Formula, Symmetry, System, Method, Result
VSe2H, R3m, "nanosheet, 1 ML", r2SCAN+D3(BJ), out-of-plane distance between the outermost atoms 3.357 Å; lattice parameter a 3.237 Å
InSiTe3, -, "neutral Te vacancy in a sheet, 30-atom cell", r2SCAN meta-GGA, out-of-plane distance between the outermost atoms 3.912 Å; maximum atomic displacement in the host lattice 0.479 Å